{"formula": "Cs2AgYBr6 (cesium silver yttrium bromide)", "sg": "I4/m", "case": "(101) face", "xc": "r²SCAN", "E_vac − E_VBM [eV]": 6.24}
{"formula": "KTbZnTe3", "sg": "Cmcm", "case": "(010) surface", "xc": "r2SCAN+rVV10", "remark": "4f levels left out", "E_vac − E_VBM [eV]": 3.52}